At the HSE12s level, a neutral Cu vacancy in Ni2CuSb (space group Fm-3m) (32-atom cell) shows a density of states N(E) averaged over approximately E_F ± 0.4 eV of 0.332 states/eV per atom.
According to r2SCAN, Ca4GaP (space group P4/mmm) has a density of states N(E) averaged over approximately E_F ± 0.4 eV of 0.398 states/eV per atom.
According to HSE06, a chlorine-on-oxygen substitution (Cl_{O}) in Rb2AcOsO6 (space group Fm-3m) (16.7% Cl) has a density of states N(E) averaged over approximately E_F ± 0.4 eV of 0.509 states/eV per atom.
At the r2SCAN level, hafnium diantimonide (space group P4/nmm) shows a density of states N(E) averaged over approximately E_F ± 0.4 eV of 0.321 states/eV per atom.
At the PBEsol level, BaSrGa6Al2 (space group P4mm) (remark: doubtful) shows a density of states N(E) averaged over approximately E_F ± 0.4 eV of 0.290 states/eV per atom.
According to PBEsol, Br substituting for Te in Zr6VTe2 (space group P-62m) (25% Br) has a density of states N(E) averaged over approximately E_F ± 0.4 eV of 0.917 states/eV per atom.
According to LDA, D022 vanadium trialuminide has a density of states N(E) averaged over approximately E_F ± 0.4 eV of 0.306 states/eV per atom.
According to PBEsol, a neutral N interstitial in Sc6Ga2O (space group Fm-3m) (36-atom cell) has a density of states N(E) averaged over approximately E_F ± 0.4 eV of 0.849 states/eV per atom.